- boron subarsenide (R-3m, rhombohedral): r2SCAN+rVV10 mean atomic volume 9.2 Å³ per atom
- LaMg2AsS5 (Cc, monoclinic): r2SCAN+rVV10 mean atomic volume 20.6 Å³ per atom
- WSi3 (P42/mnm, tetragonal): DFT-r2SCAN mean atomic volume 17.4 Å³ per atom
- Li4Cd2InVS8 (P2): DFT-r2SCAN mean atomic volume 22.4 Å³ per atom